elementary step H₂O* ⟶ OH* + H* on a Ru(0001) surface precovered with 2,3-dimethylbutadiene at 1.3 nm⁻², 1.59 nm² cell, dmbd: 2,3-dimethylbutadiene by harmonic transition-state theory on optB88-vdW//rev-vdW-DF2 (remark: the same calculation in rev-vdW-DF2 missed its lab check on clean surfaces' barriers; any barrier to entering the layer is left out) → log10 of the reaction probability per collision from the gas (300 °C, if the layer doesn't block it) -3.2
4H-silicon carbide [P6₃mc], Ge on the Si site complexed with a C vacancy, at the h site of Si and the k site of C, spin moment 0 μB in charge state +2 and 1 μB in charge state +1 by r2SCAN (remark: such values missed their lab check) → relaxation energy (charge +2, from the geometry of charge +1) 0.55 eV, Huang Rhys factor (charge +2, from the geometry of charge +1) 14, effective phonon energy (charge +2, along the +2/+1 configuration coordinate) 36 meV, relaxation energy (charge +1, from the geometry of charge +2) 0.49 eV, Huang Rhys factor (charge +1, from the geometry of charge +2) 12, effective phonon energy (charge +1, along the +2/+1 configuration coordinate) 35 meV
transition state in the aqueous cleavage of the Cd-Se bond of Cd(OH)(H2O)2-SeH (a cluster model of CdSe) by H3PO4, 3 further explicit waters, etchant at 1 mol/L, direct path with no adduct; at this point: 2 Cd-O bonds form and Cd-Se breaks by B3LYP-D4/C-PCM → Cd-Se distance (bond to the leaving group) 3.315 Å, magnitude of the imaginary frequency 66 cm-1
SiO2 on the polar faces of Al0.25Ga0.75N, interstitial H (charge -1; 4.5 Å into the Al0.25Ga0.75N from the interface at the N face (000-1) of Al0.25Ga0.75N; nearest its centre are H at 0.0 Å, Al at 1.7 Å and Al at 1.8 Å) in a stack by PBEsol on HSE06 geometries (remark: atoms' shifts narrowly missed their lab check; one small model of the interface) → initial-state N 1s binding-energy shift caused by the defect (one atom 2.3 Å from the defect's centre, the highest in value of 4 sorts there) -0.46 eV, initial-state N 1s binding-energy shift caused by the defect (one atom 2.4 Å from the defect's centre) -0.70 eV, initial-state Ga 2p binding-energy shift caused by the defect (one atom 2.6 Å from the defect's centre) -0.35 eV, initial-state Ga 2p binding-energy shift caused by the defect (mean over 2 atoms 2.7 Å from the defect's centre) -0.34 eV, initial-state Al 2p binding-energy shift caused by the defect (mean over 2 atoms 3.7 Å from the defect's centre) -0.52 eV, initial-state N 1s binding-energy shift caused by the defect (one atom 3.7 Å from the defect's centre) -0.38 eV
cubic BN (boron nitride) [F-43m], Mg on the B site complexed with a N vacancy, charge +1, spin 1/2, about C3v symmetry, nucleus: B with 4 N at 1.54 to 1.61 Å, 2.36 Å from the atom with the most spin, mean of 3 alike by PBEsol on HSE06 geometries → isotropic ¹¹B hyperfine coupling a 3.22 MHz, axial ¹¹B hyperfine coupling b (A∥ = a + 2b) 0.85 MHz, quadrupole coupling eQVzz/h of ¹¹B 0.77 MHz, net spin on the atom (in its Voronoi cell) 0.006 electrons
theta-alumina [C2/m], Ga on the Al site complexed with an O vacancy, spin-1/2 center with net charge -1 and roughly C1 symmetry, on the aluminum site surrounded by 4 O at 1.77 Å on average and the oxygen site surrounded by 3 Al at 1.79 Å on average by r²SCAN on HSE06 geometries → net spin on all the Al atoms 0.51 electrons, net spin on all the Ga atoms 0.16 electrons, net spin on all the O atoms 0.33 electrons
(0001)-oriented β-Si₃N₄ covered by NH₂ and NH species at respective areal densities of 6.0 and 6.0 per nm², etch step (*N)Si(OH)3 + H2O(g) → *NH + Si(OH)4(g) (H2O breaking the last Si-N back bond, with a neighbouring group of the surface as the proton's relay; once the site has reacted with 2 H2O), 1.50 nm² supercell by HSE06-D3(BJ)//r²SCAN+rVV10 (remark: not checked against measurements) → adsorption energy before reaction (negative if bound) -0.59 eV, reaction energy (from the separated reactants to the separated products) 0.01 eV, reaction energy (from the separated reactants to the adsorbed products, before desorption) -1.14 eV, desorption energy of the gaseous product 1.15 eV
one Pt adatom at the triangular-microfaceted B step of the Ti(0001) surface by PBEsol → energy at the step's foot relative to the terrace -0.279 eV
AlN (aluminum nitride), Li on the Al site complexed with Li on the Al site, charge -1, spin 1/2, about C1 symmetry, nucleus: N with 4 Al at 1.89 to 1.90 Å, 2.83 Å from the atom with the most spin by r²SCAN on HSE06 geometries (remark: the ground state is unsure; in a test radical the isotropic part was over 25% off the all-electron value) → isotropic ¹⁴N hyperfine coupling a 6.29 MHz, axial ¹⁴N hyperfine coupling b (A∥ = a + 2b) 1.67 MHz
Ga-Zn-O in the amorphous phase (Ga:Zn at. ratio 5:1), O atom (bonded to 3 Ga; 3.70 Å from the defect) at interstitial H (charge -1; as a hydroxyl; nearest metals Ga at 2.4 Å, Zn at 2.5 Å, Zn at 2.5 Å, Ga at 2.6 Å and Ga at 2.7 Å) by r2SCAN (remark: not checked against measurements; a learned potential made the glass; metals trap two of the electrons; includes a lasting rearrangement of the glass; without the cell's charged background, about 0.2 eV higher per unit of positive charge; with the core hole its sign may differ) → initial-state O 1s binding-energy shift (relative to its element's mean in the defect-free film) -0.09 eV, initial-state O 1s binding-energy shift (relative to the same atom without the defect) -0.10 eV
bixbyite In2O3 [Ia-3], Hf on In's site next to a vacancy of In, charge -1, spin 1/2, on the In site with 6 O at a mean 2.18 Å and the In site with 6 O at a mean 2.19 Å, about C1 symmetry, nucleus: Hf with 6 O at 1.97 to 2.24 Å, part of the defect, 5.39 Å from the atom with the most spin by HSE06 (remark: this charge is never the stable one) → net spin on the atom (in its Voronoi cell) 0.000 electrons
hexagonal Al1 C1 Ti2 [P6₃/mmc], interstitial Ni atom by r2SCAN → Bader charge of Ni -2.73 e, magnetic moment of Ni 0 μB, relaxation volume 6.7 Å³, shortest Ni-Al distance 2.20 Å, shortest Ni-Ti distance 2.83 Å
Pca2₁ HfO₂ with Si on 6.25% and Sn on 6.25% of the cation sites, stress-free, Hf₂₈Si₂Sn₂O₆₄ SQS supercell, one configuration by r²SCAN+rVV10 (remark: not checked against measurements; the polar phase is strongly distorted; uncertain, as one strain is very soft) → Hill bulk modulus 161 GPa, Hill shear modulus 69 GPa
Eu-substituted polar orthorhombic Hf₀.₅Zr₀.₅O₂ with Eu on 12.5% of cation sites and 3.12% of the O sites vacant to compensate it, no applied stress, one quasirandom Hf₁₄Zr₁₄Eu₄O₆₂ supercell, lowest-energy route found for polarity inversion of 32 f.u., path unconstrained by HSE06 on r²SCAN+rVV10 geometries (remark: not checked against measurements) → switching barrier 67.8 meV per formula unit
baddeleyite-type hafnium oxide, N on the O site complexed with Sr on the Hf site, charge +2, spin 1/2, on the O site with 3 Hf at a mean 2.08 Å, about C1 symmetry, nucleus: N with 2 O at 1.34 to 1.38 Å, 3 Hf at 2.44 to 2.91 Å and 1 Sr at 2.99 Å, part of the defect and with the most spin by DD-PBE0 on HSE06 geometries → isotropic ¹⁴N hyperfine coupling a 42.3 MHz, axial ¹⁴N hyperfine coupling b (A∥ = a + 2b) 42.6 MHz, quadrupole coupling eQVzz/h of ¹⁴N 5.09 MHz, net spin on the atom (in its Voronoi cell) 0.676 electrons
(101) surface of α-cristobalite SiO₂ with 4.9 Q³ silanols/nm², band of the Si-O stretch of OH bonded to Si (mixed with the motion of the slab's own bonds; bend of OH bonded to Si; 5 modes per cell) at the reacting site before the step Ta-O-H* + HfCl4 → Ta-O-HfCl3* + HCl (earlier: TaCl5 binds at O-H and loses Cl as HCl, then H2O replaces the grafted group's Cl with OH, releasing HCl (four times)), 1.6 nm² supercell by PBEsol (remark: not checked against measurements) → infrared intensity (per cell, field normal to the surface) 280 km/mol